Computed values

Calculations on the removal of one surface atom as SiCl(g) on initially bare 4H-SiC(11-20), after adsorbing 1.9 Cl per nm² (1.07 nm² cell) with rev-vdW-DF2//r2SCAN+rVV10 (remark: not checked against measurements; an upper bound) yield a lowest-energy removal cost among the sites examined, any ligands taken off the surface of 5.16 eV.